DFT results

B<sub>4</sub>FeO<sub>7</sub> (space group P2<sub>1</sub>/m)
functional: r2SCAN+U
remark: without LO-TO splitting
top zone-centre optical mode: 1189 1/cm

La6ZnGe2S14 (space group P3)
functional: r2SCAN
remark: without LO-TO splitting
top zone-centre optical mode: 426 1/cm